DFT results

Al3Au2Ba3 (Cmcm) / r2SCAN / cell volume per atom 29.7 Å^3/atom
ZrNiBa2S5 (Cmc21) / r2SCAN+rVV10 / theoretical band-gap energy 0.33 eV